First-principles data

| Compound | Symmetry | Case | Theory | Remark | Result |
|---|---|---|---|---|---|
| one K atom on a free-standing 1H-WSe2 sheet with an O impurity on one Se site of the upper surface | - | - | HSE06+rVV10 on r²SCAN+rVV10 geometries | the same calculation in r2SCAN+rVV10 missed its lab check | binding energy (at its deepest site, against the free atom, positive if bound) 1.70 eV; energy relative to the free atom (at the transition state for passing through) 6.10 eV; energy relative to an adatom on the pristine sheet (at its deepest site) -0.56 eV; energy relative to an adatom on the pristine sheet (at the transition state for passing through) 7.25 eV |
| LaF3 in its bulk form | P-3c1 | etch reaction LaF3(s) + THF(g) → LaF3(THF)(g) | RPBE//r²SCAN+rVV10 | only r2SCAN+rVV10 has a lab check's verdict | overall reaction energy per atom removed 1.69 eV |
| free-standing (01-11) film of 6 cation layers cut from hexagonal (P-3m1) La2O3 | - | indexed on a 3.9 × 3.9 × 6.1 Å cell, 2×1 cell, with 3 HCl taken up on each face per 55 Å² cell | r²SCAN+rVV10 | not checked against measurements; sensitive to the arrangement of H | mean bond length of H2O bound to 2 cations (at the face with the higher vacuum level) 2.7 Å; mean Bader charge of H2O bound to 2 cations (at the face with the higher vacuum level) -0.01 e |
| amorphous InGaZnO4 (cooled at 270 K/ps) | - | O atom (bonded to 4 Zn; to 1 In and 3 Zn without the defect; 2.07 Å from the defect) at an O vacancy (charge +2; the missing O was bonded to 1 In and 2 Zn; nearest metals Zn at 1.9 Å, Zn at 2.3 Å, In at 2.4 Å, Zn at 3.3 Å and In at 3.3 Å) | LAK on r²SCAN geometries | such values missed their lab check; a learned potential made the glass | quadrupole coupling C_Q of ¹⁷O 2.95 MHz |